cubic CdNi4Ce (F-43m), +0.75% uniaxial strain along [001]
functional: DFT-PBE
theoretical bandgap: 0.00 eV